Computed values

When RbTe3 (No. 12) is calculated with r2SCAN+rVV10 shifted to the HSE06 gap, the refractive index at 589 nm is 2.95.

We ran r2SCAN+SOC on ZrFePd6 (P4/mmm) and found that its magnetic anisotropy constant is -0.043 MJ/m³ and its magnetic anisotropy energy is -0.033 meV per magnetic atom.

We ran r2SCAN+rVV10 with HSE06 band edges on BiTeBr/In2Se3-down bilayer (remark: unreliable, as it has next to no gap; this method failed a lab check: barrier for holes) and found that its hole barrier from the lower sheet into the upper is 1.408 eV.

We ran r2SCAN+SOC on V6Mo5Fe (Immm) and found that its magnetic anisotropy constant is 0.078 MJ/m³ and its magnetic anisotropy energy is 0.082 meV per magnetic atom.